Computed values

B20 PtAl [P213], +0.8% biaxial strain in the (111) plane; HSE06 hybrid DFT (remark: without LO-TO splitting); ω$_{max}$(Γ): 345 cm^-1